Computed values

| formula | space group | case | theory | remark | result | experiment |
|---|---|---|---|---|---|---|
| orthorhombic K4Ag3AuC8 | Fmmm, no. 69 | - | rMS-RPBEl | doubtful: it includes the strain energy of another functional's geometry | energy of mixing from KAgC2 and KAuC2 in the P42/mmc structure -0.261 meV/atom | - |
| tetragonal La3Ag2Zn | P4/mmm, no. 123 | - | r2SCAN | - | lattice constant a 3.797 Å; lattice constant c 11.35 Å; density 7.080 g/cm³; mean distance to the nearest neighbour 3.269 Å; shortest distance between two atoms 3.233 Å | - |
| tetragonal Sc4ZrAg | P4/mmm, no. 123 | - | PBEsol | - | lowest optical phonon at the zone centre (negative if imaginary) 63.26 cm⁻¹ | - |
| AgAuTe | C2/m | - | HSE06 | - | density of states within about 0.4 eV of the Fermi level 0.143 states/eV per atom | - |
| MgZrNi2Bi2 | I-42d | (110) surface, 8.7 Å film | LDA | - | ionization potential 4.22 eV | - |
| tetragonal CoPdNi2 | I-4m2, no. 119 | neutral point defect Ni_Co, 32-atom cell | r2SCAN | - | density of states within about 0.4 eV of the Fermi level 1.053 states/eV per atom; spin polarisation near the Fermi level -73.12 %; net spin moment of the cell 29.51 μB; largest spin moment on one atom 2.114 μB | - |
| AgCu2SbTe4 | I-42m | - | HSE06 | - | density of states within about 0.4 eV of the Fermi level 0.061 states/eV per atom | - |
| SnTiNb2S8 | - | neutral S vacancy (site 6 of 8) in a sheet, 36-atom cell | PBEsol | - | density of states within about 0.4 eV of the Fermi level 0.312 states/eV per atom | - |
| HfZrSn2S8 | P2/m | neutral Cu interstitial, 24-atom cell, from the pure elements | LDA | doubtful: it includes the strain energy of another functional's geometry | formation energy -0.90 eV | - |
| tetragonal Hf2Ni | I4/mcm, no. 140 | - | HSE06 | doubtful: the average over energy may be far from the value at the Fermi level itself, and can even change the other way | density of states within about 0.4 eV of the Fermi level 0.644 states/eV per atom | - |
| cubic Sc2AgGa | Fm-3m, no. 225 | neutral point defect Ga_Ag, 32-atom cell, from the pure elements | PET-OMat-S (machine-learned potential) | - | formation energy -0.49 eV | - |
| trigonal Sn5S9Se | P3m1, no. 156 | point defect Ge_Sn (site 5 of 5), 1 in 15 | vdW-DF2 | doubtful: it includes the strain energy of another functional's geometry | substitution energy 0.89 eV | - |
| tetragonal Ga6PAs5 | P-4m2, no. 115 | neutral point defect V_Ga (site 1 of 3), 24-atom cell, from the pure elements | r2SCAN | - | formation energy 3.80 eV | - |
| V11Co | Immm | - | EV93 | - | density of states within about 0.4 eV of the Fermi level 1.297 states/eV per atom | - |
| tetragonal BSi2As (1 1 0) | I-42d, no. 122 | 7.2 Å film | r2SCAN | - | mean distance to the nearest neighbour 2.040 Å; distance between the film's outermost nuclei 5.876 Å; shortest distance between two atoms 1.902 Å | - |
| Fe3Al | Fm-3m | Cr substituting for Fe (next to 8 Fe), 1 in 24 | BEEF-vdW | doubtful: it includes the strain energy of another functional's geometry | substitution energy 0.54 eV | - |
| hexagonal TiMoB4 | P6/mmm, no. 191 | point defect C_B, 1 in 16 | MS-PBEl | - | density of states within about 0.4 eV of the Fermi level 0.361 states/eV per atom | - |
| orthorhombic Hf2Zn2Ga | Cmmm, no. 65 | - | PET-MAD-S 1.6 (machine-learned potential) | - | lowest optical phonon at the zone centre (negative if imaginary) 72.69 cm⁻¹ | - |
| monoclinic HfPt3S8 | C2/m, no. 12 | freestanding sheet, 2 layers | LDA | - | electron affinity 5.51 eV | - |
| tetragonal Co5Pd | P4/mmm, no. 123 | - | SevenNet-l3i5 (machine-learned potential) | without LO-TO splitting | highest zone-center phonon frequency 272 cm⁻¹ | - |
| orthorhombic yttrium orthovanadate | Cmcm, no. 63 | point defect Ca_Y, 25% Ca | r2SCAN | - | calculated widest gap near the Fermi level 3.799 eV; calculated gap between filled and empty levels 0.000 eV | undoped YVO4 (I41/amd): optical gap 4.0 eV (approximate absorption edge) |
| tetragonal AgAuLiPO4 | I-4, no. 82 | - | r2SCAN | - | formation energy -1.53 eV per atom | - |
| monoclinic YIrO4 (0 0 1) | P2_1/c, no. 14 | 7.2 Å film | HSE06 | - | ionization potential 5.55 eV | - |
| rhombohedral K4NaAt5 | R-3m, no. 166 | point defect Se_At (site 2 of 3), 1 in 15 | rVV10 | - | net spin moment of the cell 1 μB; largest spin moment on one atom 0.453 μB | - |
| rhombohedral Sn4P5N3 | R3, no. 146 | - | PBEsol | - | volume 16.8 Å³ per atom | - |
| monoclinic TaNb2W8 (0 0 1) | C2/m, no. 12 | 13.7 Å film | N12 | doubtful: it includes the strain energy of another functional's geometry | surface energy 3.78 J/m² | - |
| tetragonal Ti2NbCN2 (1 1 0) | I4mm, no. 107 | 8.6 Å film | PBEsol | - | density of states within about 0.2 eV of the Fermi level 0.408 states/eV per atom | - |
| tetragonal Ba5AuAg4 | P4/mmm, no. 123 | - | PET-MAD-S 1.6 (machine-learned potential) | - | volume 32.9 Å³ per atom | - |
| KBaCoH6 | F-43m | Ag substituting for K, 1 in 8 | DD-RSH-CAM | - | calculated widest gap near the Fermi level 6.240 eV; calculated gap between filled and empty levels 6.240 eV | - |
| orthorhombic vanadium monosulfide (0 1 0) | Pnma, no. 62 | 6.3 Å film | HSE06 | - | density of states within about 0.2 eV of the Fermi level 0.455 states/eV per atom | - |
| MnCoPtGa | - | thin (110)-oriented layer, about 8 Å thick, with Ni for the outermost Co | r2SCAN | - | work function 4.75 eV | - |
| tetragonal CaRhBi2 | P4/nmm, no. 129 | point defect Mg_Bi (8-fold site), 1 in 16 | HISS | - | density of states within about 0.4 eV of the Fermi level 0.448 states/eV per atom | - |